Within rev-vdW-DF2, the reaction Co(CH3CH(CH2)CH3)Cl* + H* → CoCl* + CH3CH(CH3)CH3* on Al/Co-terminated CoAl(110) is found to have a Co-C distance in the transition state (breaking bond) of 2.00 Å, a C-H distance in the transition state (forming bond) of 1.69 Å, a magnitude of the transition state's imaginary frequency (rigid slab) of 664 cm-1, a net Bader charge on the adsorbate in the transition state of -0.76 e and a zero-point correction to the forward barrier of 0.02 eV.
Within rev-vdW-DF2, the fragmentation of adsorbed Co(CH$_{2}$CHCH$_{2}$)(CO)$_{3}$ into Co(CO)$_{3}$ and CH$_{2}$CHCH$_{2}$ adspecies on Si-terminated CoSi$_{2}$(111) (remark: DFT didn't follow the whole path) is found to have a Co-C distance in the transition state (breaking bond) of 2.06 Å, a magnitude of the transition state's imaginary frequency (rigid slab) of 53 cm-1, a net Bader charge on the adsorbate in the transition state of -0.01 e and a zero-point correction to the forward barrier of -0.04 eV.